DFT results

According to HSE06 ΔSCF on r2SCAN+rVV10 geometries, a surface Ga atom (bonded to 4 N; 2.6 Å below the surface's top heavy atom; one of 6 alike) of GaN(10-10) slab with each top Ga terminated by a single OH and each top N by a single H (remark: its lab check passed, but had no case like this; its calibration, in a metal, may not carry over) has a Ga 2p3/2 BE (vs. E_vac, one-point calibration to experiment) of 1122.46 eV.